We ran r2SCAN+rVV10 on the band of the O-H stretch of weakly hydrogen-bonded OH bonded to Si (one mode per cell) at the reacting site before the step O-HfCl3* + NH3 → O-HfCl2(NH2)* + HCl (earlier: HfCl4 binds at O-H and loses Cl as HCl) on α-cristobalite SiO2(101) surface with 4.9 single silanol groups per nm² (simulation cell of 1.6 nm²) (remark: such values missed their lab check in r2SCAN+rVV10) and found that its harmonic frequency ω is 3783 cm^-1 and its harmonic wavenumber after deuteration (H → D) is 2756 cm^-1.